Computed values

- non-crystalline In–Ga–Zn oxide with [In]:[Ga]:[Zn] = 4:1:1, O atom (bonded to 2 In and 2 Ga; 3.07 Å from the defect) at interstitial H (charge +1; as a hydroxyl; nearest metals In at 2.5 Å, In at 2.6 Å, In at 2.8 Å, Ga at 3.1 Å and In at 3.1 Å): DFT (r2SCAN) (remark: not checked against measurements; a learned potential made the glass; without the cell's charged background, about 0.2 eV higher per unit of positive charge; with the core hole its sign may differ) initial-state O 1s binding energy relative to the average for oxygen in the defect-free film 0.27 eV, initial-state O 1s core-level shift (CLS) from the same atom's binding energy in the pristine structure 0.12 eV
- clean Cu(111), ordered monolayer of the phosphonic acid C18H39O3P (R-PO(OH)2 → RPO3H* + ½ H2, R = octadecyl), coverage 4.55 molecules nm⁻², 1 per surface cell: rev-vdW-DF2 (remark: this kind of calculation missed its lab check; such changes were mostly too negative) coating-induced work function change -1.01 eV
- 4H-polytype SiC(11-20) otherwise covered by H, reaction SiH2Cl2(g) → SiH2Cl* + Cl* (dissociative adsorption; SiH2Cl goes to the C atom and Cl to the Si atom) at two bonded surface atoms (bare Si and bare C), surface cell area 1.07 nm²: HSE06-D3(BJ)//r2SCAN+rVV10 (remark: not checked against measurements) ΔE_ads before reaction (negative if bound) -0.68 eV, reaction energy ΔE, separated reactants → product -2.79 eV
- the aqueous cleavage of the Si-O bond of SiF3-OSi(OH)3 (a cluster model of SiO2) by H2PO4⁻, 3 further explicit waters, etchant at 1 mol/L, associative path: ωB97M-V/SMD//B3LYP-D4 (remark: this method missed its lab check; in ωB97M-V/SMD it lies below a neighboring minimum, so is no barrier from that side) ΔG‡ for H transfer via TS3 measured from the separated reactants at 25 °C -13.0 kJ mol⁻¹
- gas-phase reaction Si(CH3)3(NHSi(CH3)3) + cyclo[OSiH2OSiH2] → Si(CH3)3(NHSiH2OSiH2OSi(CH3)3), second reactant: a molecular model of a siloxane ring of two Si; surface modeled: silica: PBE0-D3(BJ)//ωB97X-D3(BJ) (remark: not checked against measurements) enthalpy of activation at 298 K (singlet pathway, from separated reactants) 36.4 kJ mol⁻¹
- gaseous RhH(PF3)2, name: hydridobis(trifluorophosphine)rhodium: binary-encounter-Bethe (BEB) theory on Hartree-Fock orbitals with an ωB97M-V threshold (remark: not checked against measurements; Hartree-Fock's electronic state may differ from DFT's) electron-impact total ionization cross section (TICS) at 10 eV 0.132 Å², electron-impact total ionization cross section (TICS) at 12 eV 0.539 Å², electron-impact total ionization cross section (TICS) at 15 eV 1.54 Å², electron-impact total ionization cross section (TICS) at 20 eV 3.48 Å², electron-impact total ionization cross section (TICS) at 30 eV 8.03 Å², electron-impact total ionization cross section (TICS) at 50 eV 12.9 Å²
- alpha-quartz silicon(IV) oxide, (S(O)–O(i)) defect complex, charge -2, atom: Si with 3 O at 1.65 to 1.67 Å and 1 S at 1.97 Å, 2.0 Å from the defect: HSE06 ΔSCF on r2SCAN geometries (remark: such values missed their lab check; the frozen core may make Si's shifts 10 to 20% too large) change in silicon 2p binding energy from its perfect-crystal value -3.03 eV
- bare Mo(110) versus amorphous InGaZnO4 with 6.9 OH per nm², initial uptake of MoO2Cl2 after the inhibitor (dimethylamino)trimethylsilane (100 Pa; a layer with a one-molecule gap in each cell wherever it stays), precursor at 10 Pa: transition-state theory on optB88-vdW//r2SCAN+rVV10 (no better than guessing on published processes) (remark: r2SCAN+rVV10 missed its lab check on sticking probabilities; first steps on ideal surfaces, not a film's selectivity; one patch of a glass that a learned potential made; the limits are for a further step that takes 1 s or no time; the slab has a lower form; this approach missed its lab check on selectivity; uptake on InGaZnO4 is rough; uptake on Mo(110) may be too high) log10 uptake-rate ratio, Mo(110) over InGaZnO4, at 250 °C (lower bound) 0.0, log10 uptake-rate ratio, Mo(110) over InGaZnO4, at 400 °C (lower bound) 0.0, log10(uptake rate on Mo(110) / uptake rate on InGaZnO4) at 250 °C, upper limit 1.7, log10(uptake rate on Mo(110) / uptake rate on InGaZnO4) at 400 °C, upper limit 5.1
- Mg-Ti co-doped wurtzite AlN with 8.33% Mg and 8.33% Ti on the cation sites, (0001) film, +2% biaxial strain, one Al40Mg4Ti4N48 SQS: DFT (LDA) (remark: the same calculation in r2SCAN+rVV10 missed its lab check) ion-clamped dielectric constant perpendicular to c 4.97, ε∞ parallel to c 5.35
- the product complex of the gas-phase reaction H2O + SiF(OSiH3)3 → HF + Si(OH)(OSiH3)3, singlet; second reactant: a molecular model of a fluoride; surface modeled: silica: ωB97X-D3(BJ) silicon–oxygen distance for the bond that the reaction forms 1.66 Å, Mayer bond order (MBO) of the Si–O bond created during the reaction 1.18
- a free-standing (101) film of 5 cation layers cut from tetragonal (P42/nmc) ZrO2, indexed on a 3.6 × 3.6 × 5.2 Å cell, with 2 × (O replaced by 2 F) on each face per 45 Å² cell: r2SCAN+rVV10 (remark: not checked against measurements) average bond distance of surface fluorine coordinated by 1 cation 1.89 Å, average Bader charge of surface F bonded to 1 cation -0.66 e, mean surface M–(μ_3-F) bond distance 2.34 Å, mean Bader charge of 3-coordinate fluorine at the surface -0.78 e, mean surface M–(μ_3-O) bond distance 2.12 Å, mean Bader charge of 3-coordinate oxygen at the surface -1.29 e
- monoclinic HfO2 (P21/c), In on Hf's site next to Si on Hf's site, charge -1, C1 symmetry, local vibrational mode: the 2nd highest of 2, mainly a stretch of O-Si: RPBE at r2SCAN's lattice (remark: its lab check passed, but had no case like this; may lie within the host's longitudinal optical band) ω_harm 837 cm^-1
- SrTiO3 (perovskite), (001) film clamped to the lattice of BaSnO3, space group Ima2, pseudocubic axes a ≤ b: DFT (LDA) (remark: the same calculation in r2SCAN+rVV10 missed its lab check; the cell is polar, so this may be a frozen ferroelectric's response; r2SCAN+rVV10 missed a lab check of how strain shifts anatase's soft mode; omits the quantum motion that keeps real SrTiO3 non-polar) frequency of the a-polarised soft phonon 89 cm^-1, b-axis soft-mode frequency 89 cm^-1, soft-mode frequency (E ∥ c) 72 cm^-1, soft-mode fraction of the ionic dielectric tensor component ε_ion,aa 0.25, relative contribution of the soft mode to the lattice dielectric constant along b 0.25, soft-mode dielectric strength normalised to the sum over all polar phonons (E ∥ c) 0.18
- iridium(IV) oxide (P42/mnm): DFT (r2SCAN) cell length a 4.488 Å, cell parameter along the c axis 3.161 Å; vs experimental value: a = 4.49, c = 3.14 Å (rutile)
- amorphous Al2O3 with 7.2×10¹⁴ F atoms/cm², reaction Al(hfac)* + F* + Hhfac(g) → Al(hfac)2* + HF(g) at a top Al atom (originally bonded to 2 O and 2 F), surface unit cell of 1.11 nm²: ωB97M-V//r2SCAN+rVV10 (remark: not checked against measurements; a state may be metastable; crowded by its periodic images; one patch of a glass that a learned potential made; the surface is metastable, as it has a lower form) ΔE_rxn for the ligand-uptake step -0.18 eV
- C11b MoSi2 bicrystal with B-for-Si substitution at its (112)[1-10] symmetric tilt boundary, 1.22 solute atoms/nm²: DFT (r2SCAN) minimum B-Si distance 2.08 Å, minimum B-Mo distance 2.25 Å, Bader charge on the boron solute -0.97 e, expansion normal to the boundary relative to the clean boundary -0.11 Å